- rhombohedral CsGdSe2 (space group R-3m, rhombohedral): HSE06 largest spin moment on one atom 7.035 μB
- tetragonal Tm2PdPtSb2 (space group P-4m2, tetragonal), (1,1) superlattice: HSE12 (remark: doubtful: the cells may be in different spin or electronic states, so their differences needn't come from the stated change) largest spin moment on one atom 2.014 μB
- cubic Mn2CoAl (space group F-43m, cubic): MS2 largest spin moment on one atom 3.399 μB
- CrSCl, free-standing 2D crystal, two monolayers in the same orientation, chlorine above chlorine: LDA (VWN) largest spin moment on one atom 2.796 μB
- SrCaVO3 (space group P2/c), 2 + 2 superlattice: HSE12s (remark: not the ground state) largest spin moment on one atom 2.447 μB
- orthorhombic Li2MnBr4 (space group Cmmm, orthorhombic): PBEsol+SOC largest spin moment on one atom 4.389 μB, largest orbital moment on one atom, in size 0.011 μB
- cubic Y3TiO (space group Pm-3m, cubic): PBEsol (remark: doubtful) largest spin moment on one atom 0.476 μB
- rhombohedral Er2SbSe (space group R-3m, rhombohedral): HISS largest spin moment on one atom 3.026 μB
- hexagonal LaCmCl6 (space group P-6, hexagonal): PBEsol+SOC largest spin moment on one atom 6.480 μB, largest orbital moment on one atom, in size 0.091 μB
- rhombohedral Cu2CrSbTe4 (space group R-3m, rhombohedral), (1,1) superlattice: SCAN largest spin moment on one atom 3.375 μB
- rhombohedral CsTbS2 (space group R-3m, rhombohedral): PBEsol+SOC largest spin moment on one atom 5.710 μB, largest orbital moment on one atom, in size 1.281 μB
- trigonal MnCdSe2 (space group P-3m1, trigonal), (1,1) superlattice: HSE06 largest spin moment on one atom 4.485 μB